A substitutional As impurity at the Te site (As(Te)) (site 2 of 4) in rhombohedral Cd3HgTe4 [R3m] (25% As doping) was studied in PBE, where its a-axis length equals 4.572 Å, its lattice constant c equals 45.57 Å, its average of the 4 shortest interatomic distances from the doping site equals 2.697 Å and its lattice volume change on a per-atom basis equals -5.585 %.